DFT results

| formula | space group | system | method | remark | result | experiment |
|---|---|---|---|---|---|---|
| antifluorite dimagnesium silicide | - | (110) surface plane, slab thickness = 6.7 Å | DFT (r2SCAN) | - | mean NN distance 2.695 Å; film thickness measured between the outermost atomic centers 4.629 Å; closest atom–atom distance 2.662 Å | - |
| Cl1 F1 Pb1 | No. 194 | (11-20) surface plane, slab thickness = 8.5 Å | DFT (r2SCAN) | - | E_surf 0.30 J m⁻² | - |
| Pd1 S3 Se3 Ta2 | - | Bi_Se (site 1 of 3) in a sheet, 1 of 9 replaced | DFT (r2SCAN) | doubtful | work function Φ 5.40 eV | - |
| Hf1 O6 S2 Sn1 Zr2 | No. 42 | Cu_Zr, 1 of 4 replaced | DFT (PBEsol) | - | substitution energy 8.56 eV | - |
| Cu1 Sb1 Sr1 | No. 194 | neutral Cuᵢ, 24-atom cell, chemical potentials of the pure elements | PET-MAD-S 1.6 (machine-learned potential) | - | formation energy 1.52 eV | - |
| N4 Sc1 Ti3 | No. 166 | - | PET-OMat-S (machine-learned potential) | - | formation enthalpy -1.83 eV per atom | - |
| Mo3Se2S4 | P1 | - | PBE+D3(BJ) | - | formation enthalpy -0.90 eV per atom | - |
| As2 Ga3 N1 | No. 156 | - | PBE+D3(BJ) | - | electronic DOS in a window of about ±0.4 eV centered on the Fermi energy 0.097 states/eV per atom | - |
| Ag1 Bi1 Se1 Te1 | No. 160 | neutral v_Te, 28-atom cell, chemical potentials of the pure elements | MACE-MPA-0 (machine-learned potential) | - | formation energy 1.25 eV | - |
| NaCl-type barium monosulfide | - | (110) surface plane, slab thickness = 13.7 Å | PBE0@PBE | - | calculated min. direct gap 3.644 eV | bulk BaS (NaCl structure, Fm-3m): smallest direct gap = 3.94 eV (2 K, at X) |
| Cd5 S2 Se1 Te2 | No. 8 | neutral Se_Te (site 1 of 2), 30-atom cell, chemical potentials of the pure elements | AM05 | doubtful: it includes the strain energy of another functional's geometry | formation energy -0.44 eV | - |
| Cd5 Pt5 Sr2 | No. 38 | Ba_Sr, Ba doping level: 16.7% | DFT (PBEsol) | - | electronic DOS in a window of about ±0.4 eV centered on the Fermi energy 0.410 states/eV per atom | - |